vdW-DF run on Cu2 S2 Se2 V1 (Cmm2) (remark: doubtful: it includes the strain energy of another functional's geometry) finished: enthalpy of mixing ΔH_mix from the P4̄2m end members Cu₂VS₄ and Cu₂VSe₄ = -4.499 meV per atom